{"formula": "Al3TiO6", "sg": "P2/c", "xc": "r2SCAN", "computed direct band gap [eV]": 0.70}
{"formula": "(211) orthorhombic Mo13Ti3 surface", "sg": "Amm2, No. 38", "xc": "r2SCAN", "specific surface energy [J/m2]": 3.14}